Simulation summary

* sinoite (Si₂N₂O), biaxial ε_∥ = -1.5%, (010) plane: PBE0@PBE computed band gap 7.5 eV
* Pb₃HfSn₂O₉ (Cmmm, No. 65): SevenNet-0 (machine-learned potential) ΔH_f -1.8 eV atom⁻¹